PBE gives niobium zirconium oxide (NbZr3O8) [I4/mmm] (6 GPa) a density of states within about 0.4 eV of the Fermi level of 0.334 states/eV per atom.